Simulation summary

Within LDA, gray antimony (Sb) (remark: doubtful: the k-mesh, or the interpolation on it, may be too coarse) is found to have an electronic DOS in a window of about ±0.4 eV centered on the Fermi energy of 0.154 states/eV per atom.
Within r2SCAN, Hf2PdNiSi4 (Pm) is found to have an electronic DOS in a window of about ±0.4 eV centered on the Fermi energy of 0.447 states/eV per atom.
Within vdW-DF-cx, CaMgGa2 (P4/mmm) is found to have an electronic DOS in a window of about ±0.4 eV centered on the Fermi energy of 0.333 states/eV per atom.
Within HSE06, an As_Ge center (next to 1 Si and 3 Sn) in rhombohedral Sn7Ge2Si5 (R3m, rhombohedral) (1 in 6) is found to have an electronic DOS in a window of about ±0.4 eV centered on the Fermi energy of 0.165 states/eV per atom.
A Hg_i (q = 0) center in triclinic AgHgF6 (P-1, triclinic) (32-atom cell) was studied in PBEsol (remark: doubtful: the average over energy may be far from the value at the Fermi level itself, and can even change the other way), where its electronic DOS in a window of about ±0.4 eV centered on the Fermi energy equals 0.240 states/eV per atom.
Ba2Ni2Si3Ge (Pm) was studied in PBEsol, where its electronic DOS in a window of about ±0.4 eV centered on the Fermi energy equals 0.601 states/eV per atom and its alloy formation enthalpy from the Cmcm parent compounds BaNiGe2 and BaNiSi2 equals -11.05 meV atom⁻¹.
As substituting for Sn (next to 2 Ge, 1 Si and 1 Sn) in Sn3Ge3Si2 (Pm) (1 in 12) was studied in r2SCAN, where its electronic DOS in a window of about ±0.4 eV centered on the Fermi energy equals 0.163 states/eV per atom.
A Sb_Sn center in hexagonal Zr5Sn3Si (P6_3/mcm, hexagonal) (1 in 12) was studied in r2SCAN+SOC, where its electronic DOS in a window of about ±0.4 eV centered on the Fermi energy equals 0.524 states/eV per atom.
Y substituting for In (11-fold site) in Pd2In3 (P-3m1) (1 in 18) was studied in r2SCAN, where its electronic DOS in a window of about ±0.4 eV centered on the Fermi energy equals 0.289 states/eV per atom.
Within r2SCAN+rVV10, a V_Al (q = 0) center in hexagonal NbNi2Al (P6_3/mmc, hexagonal) (32-atom cell) is found to have an electronic DOS in a window of about ±0.4 eV centered on the Fermi energy of 0.586 states/eV per atom.
Within optB88-vdW, Zr2Si2TeSe (P4mm) is found to have an electronic DOS in a window of about ±0.4 eV centered on the Fermi energy of 0.196 states/eV per atom.
An O_N center (next to 6 Ta) in trigonal Ta2Nb4C3N3 (P-3m1, trigonal) (1 in 12) was studied in PBEsol, where its electronic DOS in a window of about ±0.4 eV centered on the Fermi energy equals 0.343 states/eV per atom.
A Pd_Pt center (4-fold site) in tetragonal Ba2Pt3AuGa4 (P-4m2, tetragonal) (1 in 12) was studied in HSE06, where its electronic DOS in a window of about ±0.4 eV centered on the Fermi energy equals 0.459 states/eV per atom.
Within HSEsol, trigonal Au3In4Sn2 (P-3m1, trigonal) is found to have an electronic DOS in a window of about ±0.4 eV centered on the Fermi energy of 0.294 states/eV per atom.
Within vdW-DF2, hexagonal Ti5Sn3 (P6_3/mcm, hexagonal) is found to have an electronic DOS in a window of about ±0.4 eV centered on the Fermi energy of 0.978 states/eV per atom.
Within SOGGA11, a Zn_Ga center (4-fold site) in monoclinic Y2PdGa2 (C2/m, monoclinic) (25% Zn) is found to have an electronic DOS in a window of about ±0.4 eV centered on the Fermi energy of 0.695 states/eV per atom.
Within r2SCAN, a V_N (q = 0) center (site 1 of 4) in monoclinic Ga2AlN2As (Pm, monoclinic) (24-atom cell) is found to have an electronic DOS in a window of about ±0.4 eV centered on the Fermi energy of 0.160 states/eV per atom.
Within PBEsol, a neutral Eu vacancy in EuHgSnS4 (Ama2) (28-atom cell) is found to have an electronic DOS in a window of about ±0.4 eV centered on the Fermi energy of 1.083 states/eV per atom, a spin polarization P close to the Fermi level of 81.20 %, a total magnetic moment per cell of 19.12 μB and a highest spin magnetic moment among all atomic sites of 6.575 μB.
Within PBEsol, a V_Zn (q = 0) center in trigonal Mg3Cu2Zn2P4 (P-3m1, trigonal) (33-atom cell) is found to have an electronic DOS in a window of about ±0.4 eV centered on the Fermi energy of 0.205 states/eV per atom.
Within GAM, orthorhombic Hf2ZrNi4Ge2Si2 (Imm2, orthorhombic) is found to have an electronic DOS in a window of about ±0.4 eV centered on the Fermi energy of 0.426 states/eV per atom and an alloy formation enthalpy from the Immm parent compounds Zr3Ni4Ge2Si2 and Hf3Ni4Ge2Si2 of 6.901 meV atom⁻¹.
monoclinic Ta9Zn2Pd25 (C2, monoclinic) (far pair) was studied in r2SCAN, where its electronic DOS in a window of about ±0.4 eV centered on the Fermi energy equals 0.426 states/eV per atom and its defect pairing energy (negative when pairing is favourable) equals 0.429 eV.
Within r2SCAN+D4, a neutral H interstitial in Ag6ZnGa (P4/mmm) (32-atom cell) is found to have an electronic DOS in a window of about ±0.4 eV centered on the Fermi energy of 0.260 states/eV per atom.
A V_Ag (q = 0) center in monoclinic Ti3AgAl4 (P2/m, monoclinic) (32-atom cell) was studied in BEEF-vdW, where its electronic DOS in a window of about ±0.4 eV centered on the Fermi energy equals 0.768 states/eV per atom.
A V_Ge (q = 0) center (site 2 of 4) in monoclinic Sn3Ge2 (C2, monoclinic) (30-atom cell) was studied in HSE06, where its electronic DOS in a window of about ±0.4 eV centered on the Fermi energy equals 0.201 states/eV per atom.
Within HSE06, a Sc_Zr center (12-fold site) in tetragonal Zr5Te4 (I4/m, tetragonal) (1 in 15) is found to have an electronic DOS in a window of about ±0.4 eV centered on the Fermi energy of 0.571 states/eV per atom.
A V_O (q = 0) center (site 1 of 2) in tetragonal Sc2IrO6 (P4_2/mnm, tetragonal) (36-atom cell) was studied in HSE06 (remark: doubtful: the run may have ended in a false, metastable or unconverged electronic or spin state), where its electronic DOS in a window of about ±0.4 eV centered on the Fermi energy equals 0.248 states/eV per atom.
tetragonal RuRh2Pd (P4/mmm, tetragonal) was studied in LDA, where its electronic DOS in a window of about ±0.4 eV centered on the Fermi energy equals 1.149 states/eV per atom.
Sb substituting for P (8-fold site) in MgY2Rh4P3 (C222) (1 in 9) was studied in vdW-DF2, where its electronic DOS in a window of about ±0.4 eV centered on the Fermi energy equals 0.482 states/eV per atom.
Within r2SCAN, Cd substituting for W in δ-WN (P-6m2) (1 in 18) is found to have an electronic DOS in a window of about ±0.4 eV centered on the Fermi energy of 0.373 states/eV per atom.
Within LDA, a Ga_Sc center (next to 2 As, 3 Sb and 1 Te) in monoclinic Sc4Sb2AsTe (P2/m, monoclinic) (1 in 16) is found to have an electronic DOS in a window of about ±0.4 eV centered on the Fermi energy of 0.320 states/eV per atom.
Within optPBE-vdW, a Mg_Sn (q = 0) center in hexagonal Mg3Ir2RhSn3 (P-62m, hexagonal) (27-atom cell) is found to have an electronic DOS in a window of about ±0.4 eV centered on the Fermi energy of 0.482 states/eV per atom.
A V_S (q = 0) center in trigonal Ag2Ti2HfS6 (P-31m, trigonal) (33-atom cell) was studied in r2SCAN, where its electronic DOS in a window of about ±0.4 eV centered on the Fermi energy equals 0.540 states/eV per atom.